First-principles data

Formula, System, Theory, Remark, Result
CO adsorbed on N-precovered Rh(111) with 6.0 N atoms per nm², A = 1.01 nm², rev-vdW-DF2, the layer has a lower arrangement that the search missed, net charge of the adsorbed species by Bader analysis -0.07 e; adsorption-induced work function change 0.05 eV; harmonic ν_max of the adsorbate 2017 1/cm
Rh(CH2CHCH) adsorbed on Al/Rh-terminated RhAl(110), -, rev-vdW-DF2, -, net charge of the adsorbed species by Bader analysis -1.08 e; adsorption-induced work function shift Δφ for a surface area of 1.01 nm² per adsorbate -0.62 eV; harmonic ν_max of the adsorbate 3093 1/cm
Ru(chd)(CO)3 adsorbed on Ru(0001) precovered with 10.1 H per nm², "1.59 nm² cell, chd: 1,3-cyclohexadiene", rev-vdW-DF2, the search may have missed a lower arrangement of the layer, net charge of the adsorbed species by Bader analysis -1.31 e; adsorption-induced work function change -0.70 eV; harmonic ν_max of the adsorbate 3101 1/cm
"cyclo[CCCHCHCH] adsorbate on CsCl-type RuSi(110), Ru/Si-terminated", -, rev-vdW-DF2, -, net charge of the adsorbed species by Bader analysis -1.45 e; adsorption-induced work function shift Δφ for a surface area of 0.97 nm² per adsorbate -0.45 eV; harmonic ν_max of the adsorbate 3126 1/cm
Al(N(CH3)2)I adsorbed on Al-terminated θ-CuAl2(001), -, rev-vdW-DF2, -, net charge of the adsorbed species by Bader analysis -0.03 e; adsorption-induced work function shift Δφ for a surface area of 1.46 nm² per adsorbate 0.27 eV; harmonic ν_max of the adsorbate 2993 1/cm
Ta(N(CH3)2)4N adsorbed on N-terminated ε-TaN(10-11), -, rev-vdW-DF2, "some starts fell apart, so it may be short-lived", net charge of the adsorbed species by Bader analysis -1.13 e; adsorption-induced work function shift Δφ for a surface area of 1.96 nm² per adsorbate -0.71 eV; harmonic ν_max of the adsorbate 3045 1/cm
"PH2 adsorption on Ni-terminated δ-Ni2Si(100), axes ordered b < a < c", -, rev-vdW-DF2, -, net charge of the adsorbed species by Bader analysis -0.06 e; adsorption-induced work function shift Δφ for a surface area of 1.05 nm² per adsorbate -0.10 eV; harmonic ν_max of the adsorbate 2322 1/cm
adsorbed CF2 on Mo(110), -, rev-vdW-DF2, "some starts fell apart, so it may be short-lived", net charge of the adsorbed species by Bader analysis -0.88 e; adsorption-induced work function shift Δφ for a surface area of 1.12 nm² per adsorbate 0.08 eV; harmonic ν_max of the adsorbate 841 1/cm
"octafluorocyclobutane adsorbed on hydroxylated monoclinic ZrO2(-111), with 4.5 bridging OH per nm²", "molecular adsorbate, areal density 0.75 nm⁻²", r2SCAN+rVV10, -, "net charge of the adsorbed species by Bader partitioning -0.04 e; adsorption-induced change in vacuum level, ΔE_vac -0.19 eV"
As(NMe2)3 adsorbed on bare Cu(111), "coverage 1.14 per nm², intact", r2SCAN+rVV10, -, net charge of the adsorbed species by Bader partitioning 0.08 e; work function change upon adsorption -1.76 eV
"CoCl/CoSi(100) adsorption system (Co/Si-terminated, precovered with 15.4 Si atoms nm⁻²)", A = 1.17 nm², rev-vdW-DF2, -, net charge of the adsorbed species by Bader analysis -1.05 e; adsorption-induced work function change 0.30 eV; harmonic ν_max of the adsorbate 305 1/cm
CH3C(N)N adsorbed on Co(0001), -, rev-vdW-DF2, -, net charge of the adsorbed species by Bader analysis -1.20 e; adsorption-induced work function shift Δφ for a surface area of 0.85 nm² per adsorbate -0.63 eV; harmonic ν_max of the adsorbate 3044 1/cm
"SiH(NMe2)3 adsorbed on bare Si(100), with buckled dimers (p(2×2))", "molecular adsorbate, areal density 0.85 nm⁻²", r2SCAN+rVV10, "at best metastable, as a reacted form is lower in r2SCAN+rVV10", "net charge of the adsorbed species by Bader partitioning -0.10 e; adsorption-induced change in vacuum level, ΔE_vac -2.18 eV"
C2H6 adsorbed on α-quartz SiO2(0001) with 9.7 geminal silanols per nm², "coverage 0.70 per nm², intact", r2SCAN+rVV10, -, "net charge of the adsorbed species by Bader partitioning 0.01 e; adsorption-induced change in vacuum level, ΔE_vac -0.06 eV"
OH(ads) on bare monoclinic-phase HfO2(-111), "molecular adsorbate, areal density 0.76 nm⁻²", r2SCAN+rVV10, -, "net charge of the adsorbed species by Bader partitioning -0.70 e; adsorption-induced change in vacuum level, ΔE_vac -0.09 eV; absolute Hirshfeld spin moment of the adsorbate 0.00 μ_B"
ZrCp(NMe2)3 adsorbed on a free sheet of graphene, "molecular adsorbate, areal density 0.77 nm⁻²", r2SCAN+rVV10, -, net charge of the adsorbed species by Bader partitioning 0.01 e; work function change upon adsorption -0.21 eV